DFT results

1. Gd4BCl5 (#12): r2SCAN+rVV10 heat of formation -2.0 eV per atom
2. CaAlGe2 (P-3m1): r²SCAN heat of formation -0.5 eV per atom
3. Na2PuCdSb2 (#26): r2SCAN+rVV10 heat of formation -0.6 eV per atom
4. C2H7B7ClIP2 (#14): r2SCAN+rVV10 heat of formation -0.1 eV per atom